First-principles data

As measured, K2NiF6 (Fm-3m) has a highest zone-centre phonon of 658 cm⁻¹ (nu3 Ni-F stretch). r2SCAN gives potassium nickel fluoride (K2NiF6) [Fm-3m] (remark: without LO-TO splitting) an ω_max(Γ) of 659 1/cm.
r2SCAN gives ordered Zn0.2Hg0.8Se0.4Te0.6 [I-4m2] (cell parameters taken from CdHg4Se2Te3) (remark: without LO-TO splitting) an ω_max(Γ) of 167 1/cm.